Si-I, complex formed by a substitutional Zn impurity and a substitutional Zn impurity (ZnSi–ZnSi), total magnetic moment 2 μB for q = 0 and 1 μB for q = -1 by HISS (remark: the spin is unsure; such values missed their lab check) -> vertical luminescence energy for conduction-band electron capture, initial defect charge 0 0.96 eV, Franck-Condon photoionization energy for electron release from charge -1 1.11 eV, vertical luminescence energy for valence-band hole capture, initial defect charge -1 0.31 eV, vertical excitation energy from the VBM to the defect level, initial charge state 0 0.46 eV
β-Ga2O3 (C2/m), S on O's site next to a vacancy of O, on the O site with 3 Ga neighbours at a mean 1.91 Å and the O site with 3 Ga neighbours at a mean 1.87 Å, net spin 1 μB at charge +1 and 0 μB at charge 0, in a metastable form at charge +1 by HISS (remark: one charge is never the lowest (negative U); such values missed their lab check) -> vertical luminescence energy for conduction-band electron capture, initial defect charge +1 1.28 eV, Franck-Condon photoionization energy for electron release from charge 0 3.97 eV
4H-SiC (P6$_{3}$mc), complex formed by the Si vacancy and Mg at the Si position (VSi–MgSi), both defects at cubic (k) sites of the Si sublattice, net magnetic moment 1 μB at q = -1 and 2 μB at q = -2, not the lowest-energy form but a metastable one at q = -2 by HSE06 hybrid DFT (remark: the same atoms are lower as another defect; may be a broken-symmetry spin state; the spin is unsure; the pair isn't bound at some charges; such energies were too low in their lab check) -> vertical luminescence energy for conduction-band electron capture, initial defect charge -1 1.07 eV, Franck-Condon photoionization energy for electron release from charge -2 1.91 eV, vertical luminescence energy for valence-band hole capture, initial defect charge -2 1.24 eV, vertical excitation energy from the VBM to the defect level, initial charge state -1 2.07 eV
monoclinic HfO$_{2}$ (P2$_{1}$/c), complex formed by H at an interstitial site and Sn at the Hf position (H$_{\mathrm{i}}$–Sn$_{\mathrm{Hf}}$), total magnetic moment 1 μB for q = -2 and 0 μB for q = -3 by r2SCAN meta-GGA (remark: one charge is never the lowest (negative U); the pair isn't bound at some charges; the host also self-traps holes; such energies were too low in their lab check) -> vertical luminescence energy for valence-band hole capture, initial defect charge -3 2.50 eV